h-boron nitride in P63/mmc, antisite B on the N sublattice, at the measured lattice, charge +1, spin 1/2, about C1 symmetry, nucleus: B with 3 N at 1.44 to 1.47 Å, 4.14 Å from the atom with the most spin
functional: r2SCAN on HSE06 geometries
remark: the state is in doubt; in a test radical the isotropic part was over 25% off the all-electron value
isotropic ¹¹B hyperfine coupling a: 8.52 MHz
axial ¹¹B hyperfine coupling b (A∥ = a + 2b): 1.60 MHz